Calculations on an O atom (in C12H9Co2O6; bonded to C; one of 3 alike) of reacted dicobalt hexacarbonyl tert-butylacetylene (split into C12H9Co2O6 (on N and Si) and H (on N)) on bare β-Si3N4(0001) (coverage 0.67 per nm²) with PBEsol ΔSCF on r2SCAN+rVV10 geometries (remark: its lab check passed, but had no case like this; the surface is metastable, as it has a lower form; other products may be lower; less sure, as electrons probably drifted into a level that the hole pulls down) yield a binding energy Eb of the oxygen 1s level with respect to the vacuum level of the surface without adsorbates (calibrated to one measured line) of 538.45 eV.